Compound & Space group & Case & Theory & Remark & Result & experimental value \\
\hline
Ga$_{4}$In$_{4}$SSe$_{7}$ & Pm & Pb-for-Ga substitution (PbGa) (site 2 of 4), x_Pb = 12.5% & PBE+D3(BJ) & doubtful: the moment doesn't fit the electron count, so bands are partly filled on this k-mesh & net spin moment of the cell 0.559 μB; largest spin moment on one atom 0.073 μB & - \\
YNiAl & P-62m & neutral Al-on-Ni antisite (9-fold site), 27-atom cell, from the pure elements & WC & doubtful: it includes the strain energy of another functional's geometry & defect formation energy 0.41 eV & - \\
potassium silver tantalum sulfide (K$_{2}$AgTaS$_{4}$) & Fddd & (010) slab, film 13.5 angstroms in thickness & DFT (LDA) & - & ionization potential 5.13 eV & - \\
Ti3Nb2CN4 & Cm & neutral N vacancy (site 3 of 4), 30-atom cell & WC & - & density of states within about 0.4 eV of the Fermi level 0.403 states/eV per atom & - \\
BN & F-43m & (110) surface, 3.8 Å film & DFT (r2SCAN) & - & mean distance to the nearest neighbour 1.482 Å; distance between the film's outermost nuclei 2.618 Å; shortest distance between two atoms 1.451 Å & - \\
rubidium zinc arsenide (RbZn$_{4}$As$_{3}$) & P4/mmm & neutral As self-interstitial (As$_\text{i}$), 32-atom supercell & DFT (PBEsol) & - & calculated gap between filled and empty levels 0.000 eV & - \\
tantalum vanadium carbide (TaV$_{2}$C$_{3}$) & Immm & - & DFT (PBE) & - & density of states within about 0.4 eV of the Fermi level 0.544 states/eV per atom; Drude plasma energy (mean over directions) 5.647 eV; resistivity times mean free path, ρλ (mean over directions) 7.573 10⁻¹⁶ Ω m²; energy of mixing from TaC and VC in the Fm-3m structure 38.83 meV/atom & - \\
Th-Ag compound Th$_{2}$Ag & I4/mcm & (101) slab, film 4.5 angstroms in thickness & DFT (PBEsol) & - & surface energy 1.35 J/m² & - \\
ordered Mg$_{0.5}$Zn$_{0.5}$ & - & (100) thin film, film thickness ca. 8 Å, Miller–Bravais indices {11-20} in the hexagonal parent, In substitution at the outermost Mg positions & DFT (PBEsol) & - & calculated band gap 0.00 eV & - \\
wurtzite InP & P63mc & (11-20) surface, 8.4 Å film & HSE06@PBE & - & ionization potential 5.77 eV & InP (phase not stated): ionisation energy = 5.69 eV (photothreshold) \\
delta′-dititanium nitride(100) slab & - & film 6.2 angstroms in thickness & DFT (r2SCAN) & - & surface energy 1.99 J/m² & - \\
ZnHg$_{3}$Se$_{2}$Te$_{2}$ & Cm & - & DFT (r2SCAN) & - & volume 30.6 Å³ per atom & - \\
Mo$_{2}$Ta$_{2}$CN(100) slab & I$\bar{4}$m2 & film 8.7 angstroms in thickness & DFT (PBE) & - & density of states within about 0.2 eV of the Fermi level 0.720 states/eV per atom & - \\
tungsten titanium telluride (WTiTe$_{4}$) & P$\bar{6}$m2 & - & rev-vdW-DF2 & - & density of states within about 0.4 eV of the Fermi level 0.441 states/eV per atom & - \\
TaNi2 & - & (110) film, about 11 Å thick & DFT (LDA) & - & work function 5.02 eV & - \\
fcc ruthenium & - & substitutional Rh impurity (RhRu), substituted fraction x = 1/27 & DFT (PBE) & - & density of states within about 0.4 eV of the Fermi level 1.012 states/eV per atom & - \\
In3GaAlSb5 & R3m & (11-20) surface, 9.0 Å film & DFT (PBE) & - & ionization potential 4.63 eV & - \\
MoSi & P213 & Ga substituting for Si, 25% Ga & DFT (PBEsol) & doubtful: the average over energy may be far from the value at the Fermi level itself, and can even change the other way & density of states within about 0.4 eV of the Fermi level 0.584 states/eV per atom & - \\
MnWO4 (manganese tungstate) & P2/c & (001)-oriented surface, 10.0-Å-thick slab & hybrid DFT (HSE06) & - & ionization potential 6.69 eV & - \\
Ti-Mn-Zn-Pb compound TiMnZnPb & Pmm2 & - & DFT (PBE) & doubtful: it includes the strain energy of another functional's geometry & energy of formation 0.20 eV per atom & - \\
ruthenium nickel tin silicide (RuNiSnSi) & Pmn2$_{1}$ & (100) slab, film 5.5 angstroms in thickness & DFT (PBE) & - & surface energy 1.62 J/m² & - \\
YLuCl6 & C2 & sheet, 3 layers & HSE06@PBE & - & calculated band gap 6.38 eV & - \\
Hf2CN & R-3m & (11-20) surface, 6.4 Å film & DFT (PBEsol) & - & density of states within about 0.2 eV of the Fermi level 0.482 states/eV per atom & - \\
Ge$_{2}$Si$_{7}$C & Cm & neutral Ge vacancy (VGe) (next to 2 Ge and 2 Si), 30-atom supercell & DFT (PBE) & - & density of states within about 0.4 eV of the Fermi level 0.092 states/eV per atom & - \\